Computed values

DFT (r2SCAN) run on CuSnO2 (P4mm), 2D slab, 1 ML (remark: doubtful) finished: E_vac − EF = 5.20 eV
WC run on Fe, (111)-oriented film, ~8 Å thick, outermost Fe replaced by Ru finished: density of electronic states g(E) within roughly 0.2 eV on either side of the Fermi level = 1.522 states/eV per atom, spin polarization around the Fermi energy = -0.65 %, largest atomic spin magnetic moment = 0.061 μ_B